compound & system & theory & remark & result \\
\hline
bare amorphous InGaZnO4 & etch step CH3F(g) → CH3 (on 1 O) + F (on 1 In and 1 Zn) (CH3F breaking its C-F bond), 1.16 nm² cell & rev-vdW-DF2//r²SCAN+rVV10 & not checked against measurements; one patch of a glass that a learned potential made & intrinsic activation energy (relative to the adsorbed reactant) 1.61 eV; ΔE$_{TS}$ (relative to the separated reactants) 0.95 eV; reverse reaction barrier 1.37 eV \\
amorphous SiO2 with 4.1 OH per nm² & reaction O-H* + HfCp2Me2 → O-Hf(C5H5)2Me* + CH4 (HfCp2Me2 = bis(cyclopentadienyl)dimethylhafnium), 1.45 nm² cell, gas at 10 Pa & transition-state theory on optB88-vdW//r²SCAN+rVV10 & not checked against measurements; one patch of a glass that a learned potential made; the slab has a lower form & E$_a$,des of the gaseous product at 250 °C (Arrhenius) 0.11 eV; log10[k$_{des}$(product) (s⁻¹)] at 250 °C 11.6 \\